Simulation summary

- monoclinic Fe3Ni2Pt4 (100) surface (space group C2/m), t_film = 7.8 Å: DFT-PBEsol (remark: doubtful) spin polarisation near the Fermi level -47.07 %
- tetragonal Co2Hf2Ir (100) surface (space group P4/mbm), t_film = 9.9 Å: DFT-PBEsol spin polarisation near the Fermi level -28.44 %, largest spin moment on one atom 1.359 μB
- MoCr3Rh4 (space group I4/mmm), (100) surface, 7.5 Å film: DFT (LDA) (remark: not the ground state; doubtful: the run may have ended in a false, metastable or unconverged electronic or spin state) spin polarisation near the Fermi level 2.66 %
- tetragonal Mg4MnPd5 (110) surface (space group P4/mmm), t_film = 6.4 Å: r2SCAN+rVV10 (remark: not the ground state) spin polarisation near the Fermi level -7.01 %, largest spin moment on one atom 4.388 μB
- tetragonal As2Ba2MnO2Zn2 (space group I4/mmm), neutral V_As center, periodic cell with 36 atoms: v2-sregTM (remark: doubtful) spin polarisation near the Fermi level -7.71 %
- Mo4Ni3 (space group Cmmm), Mn substituting for Mo (15-fold site), 1 in 16: DFT-r2SCAN spin polarisation near the Fermi level -2.13 %, net spin moment of the cell 9.607 μB, largest spin moment on one atom 3.770 μB
- orthorhombic Au5FePd6 (010) surface (space group Cmmm), t_film = 6.0 Å: DFT-PBEsol spin polarisation near the Fermi level -27.74 %, largest spin moment on one atom 3.433 μB
- cubic GaMnNiRu (110) surface (space group F-43m), t_film = 4.1 Å: DFT-PBEsol (remark: doubtful) spin polarisation near the Fermi level 44.78 %
- tetragonal CrN5Nb4 (100) surface (space group I4/m), t_film = 10.3 Å: DFT-HSE06 spin polarisation near the Fermi level 11.79 %, largest spin moment on one atom 3.060 μB
- tetragonal FeO6Sb2 (100) surface (space group P4_2/mnm), t_film = 9.4 Å: N12 (remark: doubtful) spin polarisation near the Fermi level -59.73 %
- trilayer nickelate La-438, Ge_Ni center (site 1 of 2), substituted fraction x = 1/6: DFT-r2SCAN (remark: doubtful) spin polarisation near the Fermi level 6.56 %
- trigonal CoIrO6Pb (space group P312), neutral Cu_i center, periodic cell with 27 atoms: DFT-r2SCAN spin polarisation near the Fermi level -12.39 %, net spin moment of the cell 5.356 μB, largest spin moment on one atom 0.646 μB
- Mg2ZrTi, (110) film, about 8 Å thick, with Li for the outermost Mg: DFT-HSE06 spin polarisation near the Fermi level 8.05 %, largest spin moment on one atom 1.158 μB
- CoCu3 (space group C2/m), (010) surface, 4.9 Å film: DFT-HSE06 (remark: doubtful) spin polarisation near the Fermi level -0.62 %
- MgNd2Ni2 (space group P4/mbm): DFT-PBEsol spin polarisation near the Fermi level 75.37 %, largest spin moment on one atom 3.193 μB
- KFeF3 (space group Pm-3m), Sr substituting for K, 1 in 8: DFT-r2SCAN spin polarisation near the Fermi level -99.72 %, net spin moment of the cell 31 μB, largest spin moment on one atom 3.476 μB
- MoVSn2S8 (space group P3m1): DFT (LDA) (remark: doubtful: the average over energy may be far from the value at the Fermi level itself, and can even change the other way) spin polarisation near the Fermi level -12.10 %
- lead disulfide (PbS2), (010) film, approximately 10 Å thick, with Mn on the outermost Pb sites: DFT-PBEsol (remark: doubtful) spin polarisation near the Fermi level -8.94 %
- rhombohedral barium chromate(V) (Ba3Cr2O8) (space group R-3m): DFT-PBEsol spin polarisation near the Fermi level 97.96 %, largest spin moment on one atom 0.756 μB
- tetragonal PdPt5 (space group P4/mmm), Fe_Pd center, substituted fraction x = 1/4: DFT-r2SCAN spin polarisation near the Fermi level -5.08 %, largest spin moment on one atom 3.604 μB
- Cu3Au-type Pt3Ti, Cr_Ti center, substituted fraction x = 1/8: DFT (LDA) spin polarisation near the Fermi level 27.13 %, net spin moment of the cell 3.783 μB, largest spin moment on one atom 3.131 μB
- orthorhombic NbO8TiW (space group Amm2), Zr_Nb center, substituted fraction x = 1/4: DFT-PBEsol spin polarisation near the Fermi level -40.47 %
- tetragonal AlFe2Ti (space group P4/mmm), Cd_Al center, dopant: Cd, 25%: AM05 (remark: doubtful: the average over energy may be far from the value at the Fermi level itself, and can even change the other way) spin polarisation near the Fermi level -49.14 %
- ScHfRuCo (space group F-43m), Ir substituting for Co, 1 in 8: DFT-r2SCAN spin polarisation near the Fermi level 24.05 %, largest spin moment on one atom 1.108 μB